Calculated properties

bare Cu(111) versus amorphous HfO2 with 6.7 OH per nm², initial uptake of (cyclopentadienyl)trimethoxohafnium with no inhibitor, precursor at 10 Pa by transition-state theory on r2SCAN+rVV10 (no better than guessing on published processes) (remark: this method missed its lab check on sticking probabilities; first steps on ideal surfaces, not a film's selectivity; one patch of a glass that a learned potential made; the limits are for a further step that takes 1 s or no time; this approach missed its lab check on selectivity; uptake on HfO2 may be too high) => lower bound on the uptake rate on Cu(111) relative to that on HfO2 at 250 °C, as log10 -2.5, lower bound on the uptake rate on Cu(111) relative to that on HfO2 at 350 °C, as log10 -4.4